Compound	Space group	Functional	Result
Zr3Sn2Se8	C2/m	r2SCAN+rVV10	electric field gradient (EFG) V_zz at tin nuclei 8.23 ×10²¹ V/m²; EFG asymmetry parameter η at the Sn site 0.41
La2BiRhO6	P21/c, No. 14	r2SCAN+SOC	spin-splitting energy ΔE (VB) 0.00 meV; coefficient α of the SOC-induced valence-band spin splitting 0.00 eV Å; spin splitting Δ_CB 0.00 meV; coefficient α of the linear-in-k spin splitting in the conduction band 0.00 eV Å
CdVO3Cl	Pnma, No. 62	DFT-r2SCAN	cadmium 4d occupation number per atom 10; centroid of the occupied Cd 4d PDOS (E_VBM = 0) -6.12 eV; vanadium 3d occupation number per atom 2.9; centroid of the occupied V 3d PDOS (E_VBM = 0) -3.04 eV; oxygen 2p occupation number per atom 4.8; centroid of the occupied O 2p PDOS (E_VBM = 0) -2.12 eV
AcZn2AlSi	Imm2, No. 44	DFT-r2SCAN	ε″ (interband, 3 eV) 20; ε″ (interband, 5 eV) 6.3
Ca3Ni7C2	R-3m, No. 166	DFT-r2SCAN	shortest Ni–C bond length 1.93 Å; distance between nearest nickel atoms 2.51 Å; shortest Ca–Ni bond length 2.85 Å
MgAu8Al2	C2/m	DFT-r2SCAN	density of electronic states at ε_F 0.21 per eV per atom
C2H10F7N2Ta	C2/c, No. 15	r2SCAN+rVV10	cohesive energy per atom with spin-orbit coupling (SOC) 4.35 eV per atom
Sr2IrAl3	P63/mmc, No. 194	DFT-r2SCAN	E_f -0.5 eV per atom